Computed values

r2SCAN+rVV10 predicts that the reaction Hacac → acac* + H* (by O-H scission; Hacac = acetylacetone (enol)) on amorphous Al2O3 with 7.2 OH per nm² (1.11 nm² cell) (remark: one patch of a glass that a learned potential made; the slab has a lower form) has a Bader charge of the reacting Al atom at the transition state of 2.61 e and a Bader charge of the reacting H atom at the transition state of 0.64 e. r2SCAN+rVV10 predicts that the ligand transfer F* + HCOOH → HCOO* + HF, which hands HCOO to a top Al atom (originally bonded to 5 F) on α-AlF3(01-12) at its fivefold site (1.92 nm² cell) has a Bader charge of the reacting Al atom at the transition state of 2.65 e, a Bader charge of the reacting F atom at the transition state of -0.79 e and a Bader charge of the reacting H atom at the transition state of 0.73 e. r2SCAN+rVV10 gives the reaction NH3(g) + H* → NH2* + H2(g) (exchange with a surface group; the molecule's H atom bonds to the surface group's H atom, and the rest of the molecule stays on the surface) at a surface Al atom on AlN(0001):H (H on 3 of every 4 surface atoms, 1.00 nm² slab cell) a Bader charge of the reacting Al atom at the transition state of 2.49 e and a Bader charge of the reacting N atom at the transition state of -1.56 e. r2SCAN+rVV10 predicts that the reaction O-AlEt2* → O-Al(CH2CH2)* + C2H6 (hydrogen transfer between ligands; following O-H* + AlEt3 → O-AlEt2* + C2H6; the grafted Al is bonded to one O and one OH of the surface) on α-cristobalite SiO2(101) with 4.9 single silanols per nm² (1.63 nm² cell) has a Bader charge of the reacting Al atom at the transition state of 2.52 e and a Bader charge of the reacting H atom at the transition state of 0.09 e.